an O vacancy with added 2 H near the interface of amorphous Al2O3 on bixbyite In2O3(001), 2.4 Å into the bixbyite In2O3 from interface 1 by hybrid DFT (HSE06) (remark: one site in one model; a metastable level; the passivant doesn't stay bonded at the defect; a nearby site is lower; a lower state of another sort isn't counted; its depth differs with its charge; this method missed its lab check) -> (+4/+3) charge-transition level measured from the valence-band top of bixbyite In2O3 2.56 eV
monoclinic zirconium dioxide, H–C complex (H_i–C_O), charge 0, spin 1/2, on the O site with 3 Zr at a mean 2.09 Å, about C1 symmetry, nucleus: O with 4 Zr at 2.14 to 2.27 Å, 2.63 Å from the atom with the most spin by r2SCAN on HSE06 geometries (remark: this charge is never the stable one; in a test radical the isotropic part was over 25% off the all-electron value) -> isotropic part of the ¹⁷O hyperfine tensor -9.39 MHz, ¹⁷O dipolar hyperfine coupling T (A∥ = a_iso + 2T) -4.50 MHz
N-terminated rock-salt TiN(111) / CsCl-type RuAl(110) junction, bottom-to-top order, 10:6 surface-cell match, maximum strain 1.2%, 19° twist between close-packed rows of successive crystals by RPBE (remark: the same calculation in r2SCAN missed its lab check; an idealized interface) -> W_adh for TiN (bottom)/RuAl (top) 2.00 J m⁻²
loss of the CH3C(CH)C(CH2)CH3 ligand from Ru(CH3C(CH)C(CH2)CH3)* to the Ru(10-11) surface, leaving Ru* by harmonic transition-state theory on rev-vdW-DF2 (remark: this method missed its lab check on barriers) -> log10 of the rate constant of the forward reaction in s⁻¹ at 200 °C 8.9, log10 of the rate constant of the forward reaction in s⁻¹ at 300 °C 9.5, log10 of the rate constant of the forward reaction in s⁻¹ at 400 °C 9.9, base-10 logarithm of the per-site reverse rate constant in s⁻¹ at 300 °C and unit coverages 6.8
transition state of the gas-phase ligand exchange Ru(MeCp)2 + AlH3 → RuH(MeCp) + AlH2(MeCp), 2-step reaction in the singlet state, step 1 by ωB97X-D3(BJ) -> modulus of the imaginary frequency ω‡ 400 cm⁻¹, length of the extra ruthenium-aluminum bond connecting the two reaction partners 2.88 Å, Mayer bond order (MBO) of the additional Ru–Al bond linking the reactants 0.26, net Hirshfeld charge on the first reactant moiety 0.29 e
AlHf2 (I4/mcm), crystal structure from r2SCAN by HSE06 + Boltzmann transport with a constant mean free path (remark: the same calculation in r2SCAN missed its lab check; so anisotropic that a polycrystal's value can lie far from the mean) -> initial slope dρ_H/dB of the ordinary Hall resistivity for B ∥ a at 295 K (negative if electron-like) 0.223 ×10⁻¹⁰ m³/C, ordinary Hall coefficient R0 in the low-field limit (T = 295 K, H ∥ c, negative for electrons) 7.03 ×10⁻¹⁰ m³/C, 295 K ordinary Hall coeff. (low field, avg. over directions, − for electrons, + for holes) 2.49 ×10⁻¹⁰ m³/C
F⁻-mediated splitting of Ge(SiH3)(OH)2-SiH3 (SiGe model cluster) at its Ge–Si bond under aqueous conditions, no further explicit waters, etchant at 1 mol/L, associative path by B3LYP-D4/C-PCM (remark: this method missed its lab check; with so few waters the separated reactants lie too high, so the etchant seems too reactive; ωB97M-V's barriers for Ge and SiGe are far above those from measured etch rates) -> free energy rise between the two structures that determine the ωB97M-V barrier (25 °C) 85.0 kJ mol⁻¹
bare, unpassivated (100) TiN, surface Ti atom (bonded to 5 N, and to N of the adsorbate; 0.1 Å below the adsorbate-free surface's top heavy atom) beside intact adsorbed trimethyl(pyrrolidino)silane, coverage 0.86 × 10¹⁴ cm⁻² by r2SCAN on r2SCAN+rVV10 geometries -> net Bader charge of the titanium atom in the ground state 1.85 e, Bader atomic charge q(Ti) in the core-hole final state, hole charge counted 1.47 e
an O vacancy near the interface of HfO2/SiO2 on Si(001), 1.3 Å into the amorphous SiO2 from interface 4, the lower (001) face of Si against SiO2, at a site bonded to 2 Si, Fermi level at the VBM of Si, against O2 molecules by hybrid DFT (HSE06) (remark: one site in one model; not checked against measurements) -> E_f (q = +2) 6.40 eV, E_f (q = +1) 6.59 eV, E_f (q = 0) 5.59 eV
solid Tl(Me)3, molecular crystal, space group P-1 by r2SCAN+rVV10//rev-vdW-DF2 (remark: the same calculation in rev-vdW-DF2 missed its lab check on differences between like compounds) -> static energy of sublimation ΔE_sub, phonons and molecular vibrations excluded 75.1 kJ mol⁻¹, ΔH_sub(298 K) 67.8 kJ mol⁻¹
isolated Cr⁰–Ta⁰ atom pair, lowest-lying state found, measured from the free-atom dissociation limit by scalar-relativistic PBE0 (remark: not checked against measurements) -> potential energy of interaction with the atoms 0.7 Å apart 649.5 eV, potential energy of interaction with the atoms 0.8 Å apart 362.6 eV, potential energy of interaction with the atoms 0.9 Å apart 206.4 eV
reaction MnI3(g) + e⁻ → MnI2⁺(g) + I(g) + 2e⁻ by B2GP-PLYP-D3(BJ)//ωB97X-D3(BJ) (remark: not checked against measurements; includes a large, rough spin-orbit shift) -> 0 K thermochemical limit for the reaction 10.27 eV
[Zr(C3H2O4)2(H2O)4] in aqueous solution, square antiprismatic, singlet, ligand bound by 4 carboxyl O; ligand, in any protonation state: malonate by B3LYP-D4/C-PCM with no outer waters -> highest vibrational wavenumber in the harmonic approximation 3828 cm⁻¹
gas-phase dissociative electron attachment e⁻ + Me2SO → CH3S(O)CH2 + H⁻, parent molecule: dimethyl sulfoxide by CCSD(T)//ωB97X-D3(BJ) (remark: not checked against measurements) -> 0 K thermochemical limit for the reaction 3.60 eV
trinickel silicide (Pm-3m), F interstitial defect, lowest-energy site, F coordinated by 1 Si and 3 Ni, relative to gas-phase F2 by RPBE on rescaled r2SCAN geometries (remark: not checked against measurements) -> solution energy E_sol excluding zero-point energy 1.90 eV, zero-point-corrected dissolution energy (zero-point term from r²SCAN) 1.95 eV
surface reaction SiBr2(CH3)2_ads → SiBr(CH3)2_ads + Br_ads on single-crystal W(110) by RPBE//rev-vdW-DF2 (remark: the barrier may be too low, as DFT didn't follow the whole path; the top lies below the separated reactants or products) -> transition-state energy relative to the gas-phase reactant 0.64 eV
C_O + F near the interface of amorphous HfO2 on amorphous In2O3, d_int = 6.4 Å (in a-In2O3, from interface #1) by HISS (remark: one site in one model; shallow levels aren't counted; includes a wider rearrangement of the stack) -> stable charge q between the valence and conduction band edges of a-In2O3 3 e
a-In–Ga–Zn–O with cation ratio In:Ga:Zn = 4:1:1, In atom (neighbours O at 2.04, 2.12, 2.12 and 2.31 Å; H at 1.87 Å; nearest metal Zn at 3.19 Å; 1.87 Å from the defect) at an O vacancy holding one H (charge +1; as H on metal; the missing O was bonded to 3 In and 1 Zn; nearest metals In at 2.0 Å, In at 2.2 Å, Zn at 2.3 Å, In at 2.4 Å and Zn at 3.2 Å) by HSE06 on r2SCAN geometries (remark: such values missed their lab check, which had only other elements; a learned potential made the glass) -> QCC C_Q for In-115 -151 MHz, electric-field-gradient (EFG) asymmetry η 0.62
aqueous cleavage of the Ge-Ge bond of Ge(GeH3)(OH)2-GeH3 (a cluster model of germanium) by F⁻ with NH4⁺, associative route in 1 M pre-associated etchant with 3 extra explicit solvent waters by r2SCAN-D4/SMD//B3LYP-D4 (remark: this method missed its lab check) -> Gibbs free energy of the reactant complex relative to the separated reactants at 25 °C 12.8 kJ mol⁻¹, activation free energy from the separated reactants to the first transition state (Ge–F bond formation) at 25 °C 44.5 kJ mol⁻¹, ΔG for forming the first intermediate, an adduct, from the separate reactants at 25 °C 33.8 kJ mol⁻¹, Gibbs free energy of TS2 (Ge–Ge bond cleavage) relative to the separated reactants at 25 °C 104.4 kJ mol⁻¹, Gibbs free energy of the second intermediate (bond cleaved, new group on the central atom) relative to the separated reactants at 25 °C 95.5 kJ mol⁻¹, Gibbs energy ΔG of transition state 3 (hydrogen transfer step) with respect to infinitely separated reactants at 25 °C 99.1 kJ mol⁻¹
BaTl2 (P63/mmc), r2SCAN structure by hybrid DFT (HSE06) -> ballistic-limit conductance per cross-sectional area, current crossing the (0001) plane 0.0513 ×10¹⁵ S/m², ballistic-limit conductance per cross-sectional area, current crossing the (10-10) plane 0.0736 ×10¹⁵ S/m², ballistic-limit conductance per cross-sectional area, current crossing the (11-20) plane 0.0739 ×10¹⁵ S/m², ballistic-limit conductance per cross-sectional area, current crossing the (10-11) plane 0.0698 ×10¹⁵ S/m²
CNH2_ad → NH2_ad + Cad step on the Ru/Si-terminated RuSi(110) slab (CsCl-type lattice) by harmonic transition-state theory on RPBE//rev-vdW-DF2 (remark: the surface itself rearranges) -> log10 of the rate constant of the forward reaction in s⁻¹ at 200 °C -0.2, log10 of the rate constant of the forward reaction in s⁻¹ at 300 °C 2.2, log10 of the rate constant of the forward reaction in s⁻¹ at 400 °C 3.9
the aqueous oxidation of the Si-Si bond of Si(BH3⁻)(SiH3)(OH)-SiH3 (a cluster model of silicon with boron) by H2O2, 3 further explicit waters, etchant at 1 mol/L, one-step oxidation by ωB97M-V/SMD//B3LYP-D4 (remark: this method missed its lab check) -> maximum Gibbs energy rise from the reactants or any minimum to a later transition state at 25 °C 129.9 kJ mol⁻¹, log10(k_Eyring/s⁻¹) per bond at 25 °C with 1 mol/L etchant -10.0, log10 k_Eyring (second order, per bond, k in L mol⁻¹ s⁻¹, dilute limit, 25 °C) -10.0
sigma-5 (210)[001] symmetric tilt grain boundary in fcc Ag with Ni impurity, most energetically favourable site, 1 impurity atom per 0.75 nm² by DFT (r2SCAN) -> closest Ni-Ag separation at the solute atom 2.57 Å, Bader charge of solute Ni 0.01 e, local magnetic moment of the Ni solute from Hirshfeld analysis 0.00 μB, Voronoi cell volume of the Ni solute 14.6 Å3
SiHMe3 adsorbed on Si(111), with one H on each top Si atom, molecular adsorbate, areal density 0.87 nm⁻² by r2SCAN+rVV10 (remark: not checked against measurements) -> adsorption energy E_ads (negative = exothermic) -0.25 eV
amorphous InGaZnO4, O atom (of a hydroxyl; neighbours In at 2.24 Å (which has 5 O), In at 2.28 Å (6 O), In at 2.40 Å (5 O); H at 0.973 Å; 0.97 Å from the defect) at interstitial H (charge -1; as a hydroxyl; nearest metals Zn at 2.4 Å, Zn at 2.6 Å, In at 2.8 Å, In at 2.8 Å and In at 2.9 Å) by DFT (r2SCAN) (remark: such values missed their lab check; a learned potential made the glass; it may ionize in a larger cell; metals trap two of the electrons, and in HSE06 such forms are almost never as stable as charge +1) -> ¹⁷O quadrupole coupling constant (C_Q) -6.15 MHz, electric-field-gradient (EFG) asymmetry η 0.36
CH2CC* dissociation to CH2* and C2* on the silicon-terminated hexagonal MoSi2(10-11) surface by r2SCAN+rVV10//rev-vdW-DF2 (remark: the same calculation in rev-vdW-DF2 missed its lab check; the surface itself rearranges; the barrier may be too low, as DFT didn't follow the whole path) -> activation barrier relative to the adsorbed reactant 0.96 eV
the gas-phase oxidative addition IrCl(CO)2 + H2 → IrH2Cl(CO)2 by transition-state theory with Eckart tunneling on PBE0-D3(BJ)//ωB97X-D3(BJ) (remark: the same calculation in ωB97M-V missed its lab check on rates; overstated, as the saddle lies below the reactants; may be far slower at low pressure) -> log10 of the high-pressure-limit rate constant (cm³ molecule⁻¹ s⁻¹) at 100 °C -9.1, log10 of the high-pressure-limit rate constant (cm³ molecule⁻¹ s⁻¹) at 200 °C -9.4, log10 of the high-pressure-limit rate constant (cm³ molecule⁻¹ s⁻¹) at 300 °C -9.8, log10 of the high-pressure-limit rate constant (cm³ molecule⁻¹ s⁻¹) at 400 °C -10.0
Al(CH3)3* + TaCl5* → Al(CH3)3Cl* + TaCl4* on Al3Ta(110) (Al termination) by RPBE//rev-vdW-DF2 (remark: this method puts whole depositions too far uphill; the program warned about an electronic state) -> reaction energy with each species adsorbed separately -0.80 eV
CO⁺ + Cr(CO)2 + 2e⁻ fragmentation channel of gas-phase Cr(CO)3 under electron impact by B2GP-PLYP-D3(BJ)//ωB97X-D3(BJ) (remark: not checked against measurements; a ground state's spin is unsure) -> 0 K thermochemical limit for the reaction 15.38 eV
clean NiSi(010) surface (indexed in Pnma with b as the shortest axis), Cl atom (bonded to W) of intact adsorbed WOCl4, coverage 0.89 × 10¹⁴ cm⁻² by r2SCAN on r2SCAN+rVV10 geometries (remark: the thin slab distorts; the surface is metastable, as it has a lower form; at best metastable, as a reacted form is lower; a charge-transfer final state, so the main line may lie higher) -> Bader atomic charge q(Cl) in the core-hole final state, hole charge counted 0.03 e, increase in the adsorbate's Bader electron population with the core hole (an overestimate of the charge transfer) 0.84
the aqueous conversion of [SnF3(H2O)3]⁺ (octahedral, singlet) to [SnF3(H2O)4]⁺ (pentagonal bipyramidal, singlet), balanced by liquid water by PBE0-D3(BJ)/SMD//B3LYP-D4 with no outer waters (remark: not checked against measurements) -> Gibbs energy change under standard-state conditions at 25 °C 28.4 kJ mol⁻¹
Mo(321) bearing a layer of Mo adatoms, slab cell with a surface area of 1.11 nm² by rev-vdW-DF2 -> Φ at 0.9 adsorbates per nm² 4.35 eV, Bader net charge per adsorbed species (mean) at 0.9/nm² -0.13 e, Φ at 5.4 adsorbates per nm² 4.43 eV, Bader net charge per adsorbed species (mean) at 5.4/nm² -0.13 e, Φ at 10.8 adsorbates per nm² 4.45 eV, Bader net charge per adsorbed species (mean) at 10.8/nm² -0.08 e